Task: estimate the HSE06-D3(BJ)//r2SCAN+rVV10 result for the reaction Zr(OCH3)* + F* + CH3OH(g) → Zr(OCH3)2* + HF(g) at a top Zr atom (originally bonded to 6 F) on (100) face of β-ZrF4 (1.54 nm² cell) (remark: not checked against measurements; a state may be metastable).
Answer: reaction energy of the ligand's uptake 0.27 eV

Task: estimate the r2SCAN+rVV10 result for polar orthorhombic (Pca21) ZrO2 with Lu on 6.25% of the cation sites and compensating vacancies on 1.56% of the O sites ((001) film at 0% biaxial strain, one quasi-random Zr30Lu2O63 cell, single domain, axis 1 the long one and 3 along the polarization as counted from fluorite) (remark: not checked against measurements).
Answer: elastic constant C11 362 GPa, elastic constant C22 377 GPa, elastic constant C33 373 GPa, elastic constant C23 127 GPa, elastic constant C13 113 GPa and elastic constant C12 147 GPa

Q: What does RPBE//rev-vdW-DF2 give for the reaction Cu(CF3C(O)CC(CF3)O)(cod)* → Cu(cod)* + CF3C(O)CC(CF3)O* on Al-terminated θ-CuAl2(001) (cod: 1,5-cyclooctadiene) (remark: the barrier may be far too high, as the path may not begin at the reactant's lowest pose; the top lies below the separated reactants or products)?
A: The activation barrier from the adsorbed reactant is -0.09 eV.

Q: What does scalar-relativistic PBE0 give for a free pair of neutral nitrogen and silicon atoms (lowest electronic state found, head-on collision, by centre-of-mass energy) (remark: not checked against measurements)?
A: The distance of closest approach (at 1 eV) is 1.222 Å, the distance of closest approach (at 3 eV) is 1.182 Å, the distance of closest approach (at 10 eV) is 1.086 Å, the distance of closest approach (at 30 eV) is 0.939 Å, the distance of closest approach (at 100 eV) is 0.698 Å and the distance of closest approach (at 300 eV) is 0.4822 Å.

Task: estimate the r2SCAN ΔSCF on r2SCAN+rVV10 geometries result for a Si atom (bonded to 3 Cl and Si) of intact adsorbed Si2Cl6 on amorphous InGaZnO4 with 6.9 OH per nm² (coverage 0.86 per nm²) (remark: its lab check passed, but had no case like this; one small patch, and a learned potential made the glass; the surface is metastable, as it has a lower form; at best metastable, as a reacted form is lower; a bond of the surface opens).
Answer: core-level Si 2p3/2 binding energy (from the vacuum level of the adsorbate-free surface, calibrated to one measured line) 107.16 eV

Q: What does HSE06 on r2SCAN+rVV10 geometries give for Gd-doped polar orthorhombic Hf0.5Zr0.5O2 (Pca2₁) with Gd on 6.25% of cation sites and charge-compensating vacancies on 1.56% of O sites ((111) film at +3% biaxial strain, one quasi-random Hf15Zr15Gd2O63 cell, lowest unconstrained path found for polarization reversal in 32 formula units) (remark: 4f levels left out)?
A: The calculated band gap (at the transition state) is 5.0 eV.

Q: What does RPBE give for the Ni vacancy on Ni/Si-terminated δ-Ni2Si(101) (ideal cut, lowest-energy termination) (remark: the same calculation in r2SCAN missed its lab check on pure metals' adatoms)?
A: The migration barrier (along [010]) is 0.77 eV, the activation energy of diffusion, formation plus migration (along [010], stoichiometric crystal at 300 °C) is 1.07 eV, the migration barrier (across [010]) is 1.47 eV and the activation energy of diffusion, formation plus migration (across [010], stoichiometric crystal at 300 °C) is 1.77 eV.

Task: estimate the ωB97M-V//ωB97X-D3(BJ) result for the gas-phase dissociation Y(SMe)3 → Y(SMe)2 + SMe (remark: not checked against measurements).
Answer: bond dissociation energy at 0 K 3.87 eV

Task: estimate the rev-vdW-DF2//r2SCAN+rVV10 result for the reaction La(CH3COO)3* → La vacancy + La(CH3COO)3(g) at a top La atom (originally bonded to 9 F) on (0001) facet of LaF3 (1.33 nm² cell) (remark: not checked against measurements).
Answer: desorption energy of the etch product 5.43 eV

Q: What does r2SCAN+rVV10//rev-vdW-DF2 give for the reaction Ru(hfac)(CO)2* → Ru(hfac)(CO)* + CO* on Ru(0001) (hfac: hexafluoroacetylacetonate) (remark: the same calculation in rev-vdW-DF2 missed its lab check)?
A: The activation barrier from the adsorbed reactant is 0.53 eV.

Q: What does scalar-relativistic LDA give for an isolated pair of neutral Cl and Ti atoms (lowest electronic state found, classical scattering by the repulsive part of the potential, by centre-of-mass energy) (remark: not checked against measurements)?
A: The momentum-transfer cross section (at 100 eV) is 3.20 Å², the momentum-transfer cross section (at 300 eV) is 1.91 Å², the momentum-transfer cross section (at 1000 eV) is 0.909 Å² and the momentum-transfer cross section (at 3000 eV) is 0.405 Å².

Task: estimate the r²SCAN result for an O atom (bonded to 1 In and 2 Ga; 2.75 Å from the defect) at interstitial H (charge -1; as a hydroxyl; nearest metals In at 2.5 Å, In at 2.7 Å, Zn at 2.7 Å, In at 2.8 Å and Ga at 3.0 Å) in amorphous In-Ga-Zn-O (In:Ga:Zn = 2:1:1) (remark: not checked against measurements; a learned potential made the glass; metals trap two of the electrons, and in HSE06 such forms are almost never as stable as charge +1; includes a lasting rearrangement of the glass; without the cell's charged background, about 0.2 eV higher per unit of positive charge; with the core hole its sign may differ).
Answer: initial-state O 1s binding-energy shift (relative to its element's mean in the defect-free film) 0.42 eV and initial-state O 1s binding-energy shift (relative to the same atom without the defect) 0.23 eV